{"compound": "cubic AgSnBi", "space_group": "F-43m", "method": "DFT-LDA", "remark": "without LO-TO splitting", "maximum zone-center phonon frequency (no LO-TO splitting) [cm-1]": 111}
{"compound": "orthorhombic MgIrZn", "space_group": "Amm2", "method": "PET-MAD-S 1.6 (machine-learned potential)", "remark": "without LO-TO splitting", "maximum zone-center phonon frequency (no LO-TO splitting) [cm-1]": 340}
{"compound": "rhombohedral ordered CdS0.4Se0.6", "space_group": "R3m", "system": "ε_biax = +1% in the (0001) plane, all other strains zero", "method": "r²SCAN", "remark": "without LO-TO splitting", "maximum zone-center phonon frequency (no LO-TO splitting) [cm-1]": 282}
{"compound": "cubic ScZrRuPt", "space_group": "F-43m", "method": "SOGGA", "remark": "without LO-TO splitting", "maximum zone-center phonon frequency (no LO-TO splitting) [cm-1]": 252}